Within DFT-r2SCAN, the (100) surface of Ni7Pd (space group Fm-3m) is found to have a surface energy of 2.33 J/m2.

Li2Pd2Be(103) (space group Pm, monoclinic) was studied in DFT-r2SCAN, where its surface energy equals 1.11 J/m2.

The (110) face of K3VO3(O2) (space group Cm, monoclinic) was studied in DFT-r2SCAN (remark: may be polar), where its surface energy equals 0.52 J/m2.

The (10-14) surface of BeMoN2 (space group R3m) was studied in DFT-r2SCAN (remark: may be polar), where its surface energy equals 2.66 J/m2.